## FeCr2O4 [Cmcm], neutral Cr-on-Fe antisite, 42-atom cell, from the pure elements
PBEsol results
formation enthalpy: -0.83 eV

## ordered Zr₀.₂₅Ti₀.₇₅O₂ [#115], neutral Ti self-interstitial (Tiᵢ), 48-atom cell, from the pure elements
PBEsol results
formation enthalpy: -0.26 eV